{"compound": "Rb₂NaAmI₆", "space_group": "R3̄m", "method": "r2SCAN+rVV10 shifted to the HSE06 gap", "refractive index in the long-wavelength limit": 1.87, "electronic part of the relative permittivity (ε_el)": 3.51, "index of refraction at 589 nm": 1.92, "birefringence Δn at long wavelengths": 0.034, "double refraction for 589 nm light": 0.673, "direct optical absorption onset E_onset at 1 μm⁻¹ [eV]": 1.85}
{"compound": "bismuth orthotantalate", "space_group": "Pnc2", "method": "r2SCAN shifted to the HSE06 gap", "refractive index in the long-wavelength limit": 2.27, "electronic part of the relative permittivity (ε_el)": 5.15, "index of refraction at 589 nm": 2.34, "birefringence Δn at long wavelengths": 0.207, "double refraction for 589 nm light": 0.237, "Abbe number": 24}
{"compound": "uzonite (tetraarsenic pentasulfide)", "method": "r2SCAN+rVV10 shifted to the HSE06 gap", "refractive index in the long-wavelength limit": 2.58, "electronic part of the relative permittivity (ε_el)": 6.68, "index of refraction at 589 nm": 2.79, "birefringence Δn at long wavelengths": 0.145, "double refraction for 589 nm light": 0.175, "direct optical absorption onset E_onset at 1 μm⁻¹ [eV]": 2.81}
{"compound": "CsCuRuF6", "space_group": "C2/c", "method": "r2SCAN shifted to the HSE06 gap", "refractive index in the long-wavelength limit": 1.81, "electronic part of the relative permittivity (ε_el)": 3.27, "index of refraction at 589 nm": 2.20, "birefringence Δn at long wavelengths": 0.176, "double refraction for 589 nm light": 0.565, "direct optical absorption onset E_onset at 1 μm⁻¹ [eV]": 2.38}
{"compound": "RbSr₂PuBr₈", "space_group": "P2/m", "method": "r2SCAN+rVV10 shifted to the HSE06 gap", "refractive index in the long-wavelength limit": 1.67, "electronic part of the relative permittivity (ε_el)": 2.78, "index of refraction at 589 nm": 1.69, "birefringence Δn at long wavelengths": 0.030, "double refraction for 589 nm light": 0.032, "Abbe number": 44}
{"compound": "SrCu₂F₈", "space_group": "C2/m", "method": "r2SCAN+rVV10 shifted to the HSE06 gap", "refractive index in the long-wavelength limit": 1.61, "electronic part of the relative permittivity (ε_el)": 2.60, "index of refraction at 589 nm": 1.65, "birefringence Δn at long wavelengths": 0.301, "double refraction for 589 nm light": 0.336, "Abbe number": 25}
{"compound": "KBe2VF8", "space_group": "R-3", "method": "r2SCAN+U shifted to the HSE06 gap", "refractive index in the long-wavelength limit": 1.41, "electronic part of the relative permittivity (ε_el)": 1.99, "index of refraction at 589 nm": 1.42, "birefringence Δn at long wavelengths": 0.003, "double refraction for 589 nm light": 0.004, "Abbe number": 85}
{"compound": "NaTlFeCl₅", "space_group": "C2/c", "method": "r2SCAN+U+rVV10 shifted to the HSE06 gap", "refractive index in the long-wavelength limit": 1.83, "electronic part of the relative permittivity (ε_el)": 3.34, "index of refraction at 589 nm": 1.93, "birefringence Δn at long wavelengths": 0.050, "double refraction for 589 nm light": 0.068, "direct optical absorption onset E_onset at 1 μm⁻¹ [eV]": 2.72}
{"compound": "C₈H₇BrO₂Ru", "space_group": "P1̄", "method": "r2SCAN+rVV10 shifted to the HSE06 gap", "refractive index in the long-wavelength limit": 1.87, "electronic part of the relative permittivity (ε_el)": 3.50, "index of refraction at 589 nm": 1.92, "birefringence Δn at long wavelengths": 0.167, "double refraction for 589 nm light": 0.194, "Abbe number": 24}
{"compound": "Tl2ZrSeS2", "space_group": "P21/m", "method": "r2SCAN+rVV10 shifted to the HSE06 gap", "refractive index in the long-wavelength limit": 3.04, "electronic part of the relative permittivity (ε_el)": 9.24, "index of refraction at 589 nm": 3.50, "birefringence Δn at long wavelengths": 0.096, "double refraction for 589 nm light": 0.288, "direct optical absorption onset E_onset at 1 μm⁻¹ [eV]": 1.68}
{"compound": "GdMo2SbO9", "space_group": "C2/c", "method": "r2SCAN shifted to the HSE06 gap", "refractive index in the long-wavelength limit": 2.04, "electronic part of the relative permittivity (ε_el)": 4.16, "index of refraction at 589 nm": 2.10, "birefringence Δn at long wavelengths": 0.032, "double refraction for 589 nm light": 0.037, "Abbe number": 24}
{"compound": "Gd4Te3Se4", "space_group": "C2/m", "method": "r2SCAN+rVV10 shifted to the HSE06 gap", "refractive index in the long-wavelength limit": 2.79, "electronic part of the relative permittivity (ε_el)": 7.76, "index of refraction at 589 nm": 3.21, "birefringence Δn at long wavelengths": 0.167, "double refraction for 589 nm light": 0.367, "direct optical absorption onset E_onset at 1 μm⁻¹ [eV]": 2.26}